Formula, Symmetry, System, Method, Remark, Result
Ta2N (tantalum nitride), P-31m, "sulfur interstitial migration, in its equilibrium configuration S kicks out a host N atom and occupies its site", r2SCAN+rVV10 on rescaled r2SCAN geometries, "not checked against measurements; the lowest interstitial has a host atom off its site, which may take a high barrier to reach; in the undisturbed crystal it would dissolve less, bind to vacancies more strongly and perhaps move faster; reaching this path from the most stable site may cost more", diffusion barrier in the (001) plane without zero-point correction 1.73 eV; migration energy Em within the (001) plane including r2SCAN ZPE 1.69 eV
Nb2N (niobium nitride), P-31m, "chlorine interstitial migration, in its equilibrium configuration Cl kicks out a host N atom and occupies its site", DFT-r2SCAN, "not checked against measurements; the lowest interstitial has a host atom off its site, which may take a high barrier to reach; in the undisturbed crystal it would dissolve less, bind to vacancies more strongly and perhaps move faster; the small cell strains the saddle, raising its energy; reaching this path from the most stable site may cost more", diffusion barrier in the (001) plane without zero-point correction 0.97 eV; zero-point-corrected activation energy for migration in the (001) plane 0.96 eV
VSi2 (vanadium silicide), P6222, nitrogen interstitial migration, r2SCAN+rVV10 on rescaled r2SCAN geometries, not checked against measurements; by separate channels that join only at a higher energy, diffusion barrier in the (001) plane without zero-point correction 0.79 eV; migration energy Em within the (001) plane including r2SCAN ZPE 0.75 eV
NbSi2, P6222, O migration by the interstitial mechanism, r2SCAN+rVV10 on rescaled r2SCAN geometries, not checked against measurements; reaching this path from the most stable site may cost more, diffusion barrier in the (001) plane without zero-point correction 0.55 eV; migration energy Em within the (001) plane including r2SCAN ZPE 0.53 eV
Ti-Al compound TiAl3, I4/mmm, "argon interstitial migration, in its equilibrium configuration Ar kicks out a host Al atom and occupies its site", RPBE on rescaled r2SCAN geometries, "not checked against measurements; the lowest interstitial has a host atom off its site, which may take a high barrier to reach; in the undisturbed crystal it would dissolve less, bind to vacancies much more strongly and perhaps move faster; reaching this path from the most stable site may cost more", diffusion barrier in the (001) plane without zero-point correction 1.30 eV; migration energy Em within the (001) plane including r2SCAN ZPE 1.30 eV
Nb4N3 (niobium nitride), I4/mmm, hydrogen interstitial migration, r2SCAN+rVV10 on rescaled r2SCAN geometries, not checked against measurements; a lower path may have been missed, diffusion barrier in the (001) plane without zero-point correction 3.36 eV; migration energy Em within the (001) plane including r2SCAN ZPE 3.48 eV
V2N, P-31m, F migration by the interstitial mechanism, RPBE on rescaled r2SCAN geometries, not checked against measurements; reaching this path from the most stable site may cost more, diffusion barrier in the (001) plane without zero-point correction 0.49 eV; migration energy Em within the (001) plane including r2SCAN ZPE 0.49 eV